## RbBaHgBi in F-43m, (110) surface, 8.9 Å film
HSE06 results
calculated direct gap E_g,dir: 0.645 eV